First-principles data

At the HSE06 level, C replacing O in quartz (SiO2) (space group P3221, No. 154) (net spin 1 μB at charge +1 and 2 μB at charge 0, in a metastable form at charge +1) (remark: one charge is never the lowest (negative U)) shows a total mass-weighted distortion ΔQ (+1/0) of 2.21 amu^½ Å and a max. atomic displacement, +1/0 of 0.23 angstrom. At the HSE06 level, a near-interfacial H_i defect in a heterostructure of HfO2/SiO2 on Si0.75Ge0.25(001) epitaxially strained to Si (6.6 Å into the Si0.75Ge0.25 from interface 4, the lower (001) face of Si0.75Ge0.25 against SiO2, bonded to 2 Si at charge +1, bonded to 1 Si at charge -1) (remark: one site in one model; this method missed its lab check; includes rebonding) shows a mass-weighted distortion ΔQ (+1/-1) of 6.1 amu^½ Å. At the HSE06 level, an N vacancy near the interface of Si3N4 on Si(111) (3.6 Å into the amorphous Si3N4 from interface 2, at a site bonded to 3 Si) (remark: one site in one model; one charge is only metastable; the glass itself may hold the carrier; includes a wider rearrangement of the stack; its rebonding leaves an atom further out short of a bond; not converged with the cell's size; this method missed its lab check; includes rebonding) shows a mass-weighted distortion ΔQ (+3/+1) of 14.0 amu^½ Å. According to HISS, a defect pair of a N vacancy and Cd replacing Ga in wurtzite GaN (space group P63mc, No. 186) (net spin 1 μB at charge +1 and 0 μB at charge 0) (remark: one charge is never the lowest (negative U)) has a total mass-weighted distortion ΔQ (+1/0) of 3.69 amu^½ Å and a max. atomic displacement, +1/0 of 0.22 angstrom.